We ran r2SCAN+rVV10 on the 180° domain wall on (10-10) in wurtzite Al0.750Yb0.250N (the zigzag inversion boundary IDB*, one random arrangement of 216 sites) (remark: not checked against measurements) and found that its domain wall energy per unit area is 139 mJ/m² and its mean DW migration barrier, planar wall, per step is 408 mJ/m².